wurtzite ZnO with Be on 8.33% of the cation sites, (0001) film at -1% biaxial strain, one quasi-random Zn44Be4O48 cell; PBEsol (remark: not checked against measurements); electromechanical coupling kt² 5.0 %
GaN(0001)-(2×2)-Ga_ad, clean surface, reaction H2(g) → H* + H* (dissociative adsorption; H goes to the Ga adatom and H to the Ga rest atom) at an adatom and the nearest rest atom (bare Ga and bare Ga), 1.05 nm² supercell; RPBE//r²SCAN+rVV10 (remark: not checked against measurements); adsorption energy before reaction (negative if bound) 0.10 eV; reaction energy (from the separated reactants to the product) -0.80 eV
centrosymmetric orthorhombic (Pbcn) Hf0.5Zr0.5O2 with In dopants on 12.5% and Ta dopants on 12.5% of the metal sites, zero external stress, random alloy modelled by one Hf12Zr12In4Ta4O64 SQS; r²SCAN+rVV10; effective coordination number of In 5.8; mean bond length of In 2.150 Å; effective coordination number of Hf 5.8; mean bond length of Hf 2.079 Å; effective coordination number of Zr 5.7; mean bond length of Zr 2.092 Å
isolated neutral S–Co atom pair, lowest-energy state found, classical scattering from the repulsive branch, as a function of c.m. collision energy; scalar-relativistic CCSD(T) (remark: not checked against measurements; less sure, as one determinant describes the pair poorly); momentum-transfer cross section (at 3000 eV) 0.427 Å²